transition-state theory on r2SCAN+rVV10 (no better than guessing on published processes) run on bare NiSi(010), in the setting Pnma, whose b is the shortest axis versus methylated amorphous SiO2 (a model of SiOCH), with 2.8 Si-CH3 and 1.4 OH per nm², initial uptake of bis(ethylcyclopentadienyl)ruthenium with no inhibitor, precursor pressure of 10 Pa (remark: this method missed its lab check on sticking probabilities; first steps on ideal surfaces, not a film's selectivity; one patch of a glass that a learned potential made; the limits are for a further step that takes 1 s or no time; the slab has a lower form; the slab may have a lower form; this approach missed its lab check on selectivity; uptake on NiSi(010) may be too high; uptake on SiOCH may be too high) finished: lower limit of log10 of the uptake rate on NiSi(010) over that on SiOCH at 150 °C = 18.8, upper limit of the base-10 logarithm of the uptake rate on NiSi(010) relative to SiOCH at 150 °C = 22.8